Computed values

monoclinic Sn<sub>2</sub>HfF<sub>8</sub> (C2/m)
functional: SCAN+rVV10
remark: doubtful: it relaxed to a cell whose proportions differ from the given one's by over 8%
hole eff. mass (directional harmonic avg.): 1.708 m₀

trigonal CsHgCoH<sub>6</sub> (P312), under 3 GPa pressure
functional: optB86b-vdW
remark: doubtful
hole eff. mass (directional harmonic avg.): 8.371 m₀

AuAlSTe (I212121)
functional: PBEsol
remark: doubtful: the gap is so narrow that the bands may be inverted
hole eff. mass (directional harmonic avg.): 0.149 m₀

monoclinic Cs<sub>2</sub>Rb<sub>2</sub>AgAuP<sub>2</sub> (C2), +2.4% [010]/[100] shear strain
functional: TASK
hole eff. mass (directional harmonic avg.): 1.836 m₀

trigonal SrHfTeO<sub>6</sub> (P312)
functional: PBEsol
remark: doubtful
hole eff. mass (directional harmonic avg.): 5.303 m₀

TiGeO4 (P-4m2)
functional: SCAN
remark: doubtful
hole eff. mass (directional harmonic avg.): 1.163 m₀

triclinic GaAlSTeSe (P1), ε<sub>biax</sub> = -1.5% in the (100) plane
functional: r2SCAN
hole eff. mass (directional harmonic avg.): 0.606 m₀
optical transition energy (median): 5.528 eV
strain energy per atom: 3.288 meV per atom
mean in-plane normal stress in the tension-positive convention: -1.271 GPa

trigonal AlAsSiS (P3m1), ε<sub>biax</sub> = +1% in the (0001) plane
functional: optB88-vdW
hole eff. mass (directional harmonic avg.): 0.514 m₀